DFT results

Within PBEsol ΔSCF on r²SCAN+rVV10 geometries, a C atom (in C2H4; bonded to 2 H and C, and to Si of the surface) of reacted C2H4 (turned into C3H7 (with CH3 from the slab, on Si)) on am-SiO₂ with a surface concentration of 4.1 Si-CH₃ moieties per nm² (0.69 nm⁻² coverage) (remark: not checked against measurements; one small patch, and a learned potential made the glass; other products may be lower) is found to have a chemical shift ΔE_b of the carbon 1s binding energy relative to carbon bonded to 2 hydrogen atoms and to carbon in C₂H₄ vapour of -1.52 eV.
A C atom (bonded to 3 H and In; C-In 2.18 Å) of intact adsorbed InMe3 on HfO₂(1̄11) (monoclinic, clean surface) (0.76 nm⁻² coverage) was studied in PBEsol ΔSCF on r²SCAN+rVV10 geometries (remark: not checked against measurements), where its shift in carbon 1s binding energy from that of carbon bonded to 3 H and In in trimethylindium vapour equals -0.66 eV.
A C atom (bonded to 3 C, and to Ru of the surface) of intact adsorbed benzaldehyde on pristine Ru(0001) (0.99 nm⁻² coverage) was studied in r²SCAN ΔSCF on r²SCAN+rVV10 geometries (remark: not checked against measurements), where its core-level C 1s binding-energy shift (relative to C bonded to 3 C in gaseous benzaldehyde, after adding the adsorbate-free surface's work function) equals -0.99 eV, its initial-state part of the C 1s shift (relative to C bonded to 3 C in gaseous benzaldehyde, after adding the adsorbate-free surface's work function) equals 1.94 eV and its final-state (screening) part of the C 1s shift (relative to C bonded to 3 C in gaseous benzaldehyde, after adding the adsorbate-free surface's work function) equals -2.93 eV.
A C atom (bonded to 4 F) of intact adsorbed CF4 on clean α-Al₂O₃(0001) (0.73 nm⁻² coverage) was studied in r²SCAN ΔSCF on r²SCAN+rVV10 geometries (remark: not checked against measurements; less sure, as electrons probably drifted into a level that the hole pulls down), where its carbon 1s core-electron binding energy shift (ΔCEBE) from C bonded to 4 F in gaseous CF₄ equals -0.20 eV and its C 1s final-state shift (screening part only) vs. C bonded to 4 F in CF₄(g) equals -1.28 eV.
A C atom (in CH3; bonded to 3 H, and to 2 Mo of the surface) of reacted InMe3 (split into CH3In (on Mo) and 2 × CH3 (on Mo)) on Mo(110), with half a layer of O in threefold hollows (2×1) (coverage 0.89 per nm²) was studied in PBEsol ΔSCF on r²SCAN+rVV10 geometries (remark: not checked against measurements; other products may be lower), where its work-function-corrected C 1s BE shift (adsorbate-free surface Φ added) relative to C coordinated to 3 H and one In in trimethylindium (TMI) vapor equals -0.74 eV.